Simulation summary

With DFT (PBE), we obtain for CaScSbTe (R3m) an atomic volume of 29.1 A^3/atom.